Simulation summary

W5Si3 in I4/mcm, W5Si3-type structure, in shear on (110) along [1-11], other stresses relaxed
functional: r2SCAN meta-GGA
strain energy (at 21% shear strain): 222.0 meV/atom
strain energy (at 22.8% shear strain): 251.1 meV/atom
strain energy (at 24.5% shear strain): 280.7 meV/atom

α-cristobalite SiO2(101) surface with 4.9 single silanol groups per nm², band of the Mo-O stretch of O bonded to Mo (the lower in wavenumber of 2 such; one mode per cell) at the reacting site after the step O-SiMe3* + MoO2Cl2 → O-MoO2Cl* + SiMe3Cl (earlier: SiMe3(NMe2) binds at O-H and loses NMe2 as HNMe2), computational cell 1.6 nm² in area
functional: rev-vdW-DF2
remark: such values missed their lab check in r2SCAN+rVV10; the product may have lower forms
harmonic wavenumber: 941 cm-1

N/Cu(111) at a coverage of 4.6 atoms/nm², recoil ejection of CuN from the surface, outward normal recoil on the CuN moiety as a whole, bridging ligands shared with neighbours included, surface coordination 8 Cu-Cu/1 Cu-N/3 N-Cu, Cu 0.27 Å down from the highest atom, 0.66 nm² surface cell, 0 K
functional: r2SCAN molecular dynamics
remark: not checked against measurements
outward kinetic energy left to the Cu once it has escaped (estimated after a recoil of 8.228 eV): 0.51 eV
outward kinetic energy left to the Cu once it has escaped (estimated after a recoil of 10.22 eV): 2.52 eV

otherwise H-covered Si(001)-2×1, reaction PHC(CH3)3* → PH2* + CH2C(CH3)2(g) (β-hydride elimination; the group's β H atom goes to the P atom that bore the alkyl) at the two atoms of one dimer (Si-PHC(CH3)3 and Si-H), 2.36 nm² cell
functional: rev-vdW-DF2//r2SCAN+rVV10
remark: not checked against measurements
reaction energy (to the separated products): 1.09 eV
reaction energy (to the adsorbed products, before desorption): 0.80 eV
desorption energy of the gaseous product: 0.29 eV

parallel-stacked InS bilayer (GaSe structure) along the AbbA BccB → AbbA CaaC sliding path, site letters run upward through the stack, cations lowercase and anions uppercase
functional: optB86b-vdW
remark: not checked against measurements; this method probably binds layers somewhat too strongly
interlayer binding energy: 19.10 meV/Å²
sliding barrier: 19.94 meV per unit cell
sliding barrier per area: 1.539 meV/Å²

amorphous Ga-Zn oxide (Ga:Zn = 2:1), Ga atom (bonded to 4 O; 3.94 Å from the defect) at interstitial H (charge +1; as a hydroxyl; nearest metals Ga at 2.3 Å, Ga at 2.4 Å, Ga at 2.6 Å, Ga at 3.3 Å and Ga at 3.3 Å)
functional: LAK on r2SCAN geometries
remark: such values missed their lab check; a learned potential made the glass
quadrupole coupling C_Q of ⁷¹Ga: -12.9 MHz

C in Fd-3m, #227, Ti dopant at an C lattice site, 1/2⟨110⟩{001} Lomer edge dislocation,, Burgers vector 1/2⟨110⟩, line along ⟨110⟩, glide plane (001), core structure: 5/7 ring, one defect per 10.1 Å of line
functional: HSE06 on r2SCAN geometries
remark: the same calculation in r2SCAN missed its lab check in Si; the crystal between the cell's cores is strongly sheared
binding energy to the dislocation (positive if they attract, charge 0): 7.02 eV
binding energy to the dislocation (positive if they attract, charge -1): 8.25 eV

the gas-phase dissociative ionization e⁻ + ZrF4(PH3) → ZrF4⁺ + PH3 + 2 e⁻
functional: CCSD(T)//ωB97X-D3(BJ)
remark: not checked against measurements
thermochemical threshold energy at 0 K: 14.52 eV

reaction H2* → 2 H* on Si-terminated C54-TiSi2(111) precovered with 10.3 Cl per nm², slab area 1.36 × 10⁻¹⁴ cm² per cell
functional: r2SCAN+rVV10//rev-vdW-DF2
remark: the same calculation in rev-vdW-DF2 missed its lab check on clean surfaces' barriers; the surface itself rearranges; the layer rearranges into a lower form than its reference; an adsorbed state may be short-lived; the layer has a lower arrangement that the search missed; the barrier may be far too high, as the path may not begin at the reactant's lowest pose; counts from the reactant's rearranged layer; the top may be too high, as its layer is in a higher form than the reactant's; may include a further rebuilding of the surface
activation barrier from the adsorbed reactant: 0.42 eV

amorphous HfO2 on amorphous InGaZnO4, O atom (bonded to 1 Ga at 1.83 Å and 2 Zn at 1.91 to 1.97 Å; 4.8 Å from the defect's centre; 1.4 Å into the amorphous InGaZnO4 from the interface) at an O vacancy (charge 0; 2.4 Å into the amorphous InGaZnO4 from the interface) in a stack
functional: HSE06 hybrid DFT
remark: one small model of the interface; includes a wider rearrangement of the stack; atoms move off their sites
intrinsic-atomic-orbital (IAO) charge of O (ground state): -1.10 e

a-In-Ga-O (cation ratio In:Ga = 1:1), In atom (bonded to 6 O at 2.03 to 2.23 Å), pristine structure from quench run 7
functional: r2SCAN meta-GGA
remark: such values missed their lab check, which had only other elements; a learned potential made the glass; the sign means little, as η is near 1
quadrupole coupling C_Q of ¹¹⁵In: 115 MHz
field-gradient asymmetry η: 0.95

aqueous-solution reaction H3PO4 + Zr(OH)3(OZrF2(OH)) ⇌ ZrF2(OH)(OP(O)(OH)2) + Zr(OH)4, read left to right, purely implicit solvation in pure water, undissociated molecules at 1 M
functional: PBE0-D3(BJ)/SMD//B3LYP-D4
remark: checked against only a few measurements
Gibbs energy of reaction at 25 °C: -9.7 kJ/mol